First-principles data

## Br12 Mg1 Mn5 (No. 12)
r²SCAN+U+rVV10 results
Mg–Br nearest-neighbor distance: 2.68 Å
Mn–Br nearest-neighbor distance: 2.69 Å

## KCu3F9 (Amm2)
r2SCAN results
Cu–F nearest-neighbor distance: 1.88 Å
K–F nearest-neighbor distance: 2.85 Å

## Ca6 Cu2 Zn1 (No. 71)
r2SCAN results
NN Cu–Cu separation: 2.43 Å
Ca–Cu nearest-neighbor distance: 2.98 Å
Ca–Zn nearest-neighbor distance: 3.20 Å

## Sr4Rh2CuZn (P-6m2)
r²SCAN+rVV10 results
Rh–Cu nearest-neighbor distance: 2.47 Å
Rh–Zn nearest-neighbor distance: 2.47 Å
Sr–Rh nearest-neighbor distance: 3.15 Å

## B1 Te4 Zr4 (No. 12)
r2SCAN results
Zr–B nearest-neighbor distance: 2.37 Å
Zr–Te nearest-neighbor distance: 2.89 Å

## F1 Na3 S1 (No. 62)
r2SCAN results
Na–F nearest-neighbor distance: 2.24 Å
Na–S nearest-neighbor distance: 2.77 Å

## Ba1 Eu1 Mn1 S3 (No. 63)
r²SCAN+rVV10 results
Mn–S nearest-neighbor distance: 2.36 Å
Eu–S nearest-neighbor distance: 2.86 Å
Ba–S nearest-neighbor distance: 3.19 Å

## LaRh4Sn6 (I-42m)
r2SCAN results
Rh–Sn nearest-neighbor distance: 2.58 Å
La–Rh nearest-neighbor distance: 3.27 Å

## Ni3 O6 Rh1 (No. 148)
r²SCAN+U results
Rh–O nearest-neighbor distance: 1.93 Å
Ni–O nearest-neighbor distance: 1.96 Å

## ordered Rb₀.₅Na₀.₅AuSe (No. 38)
r²SCAN+rVV10 results
Au–Se nearest-neighbor distance: 2.43 Å
Na–Au nearest-neighbor distance: 3.03 Å
Rb–Se nearest-neighbor distance: 3.30 Å

## Cu1 Pb1 Tb1 (No. 186)
r2SCAN results
Cu–Pb nearest-neighbor distance: 2.74 Å
Tb–Cu nearest-neighbor distance: 2.93 Å

## Ta3C2 (P-3m1)
r2SCAN results
Ta–C nearest-neighbor distance: 2.16 Å